{"compound": "non-crystalline InGaZnO4", "system": "O atom (of a hydroxyl; neighbours Ga at 1.88 Å (which has 4 O), Zn at 2.10 Å (5 O), Zn at 2.23 Å (5 O); H at 0.973 Å; 0.97 Å from the defect) at interstitial H (charge +1; as a hydroxyl; nearest metals Ga at 2.4 Å, Zn at 2.5 Å, Zn at 2.7 Å, Zn at 2.8 Å and Ga at 2.9 Å)", "method": "LAK ΔSCF on r2SCAN geometries", "remark": "a learned potential made the glass; includes a lasting rearrangement of the glass; without the cell's charged background, about 0.2 eV higher per unit of positive charge", "oxygen 1s core-level binding energy minus its mean value in the film without defects [eV]": 1.93}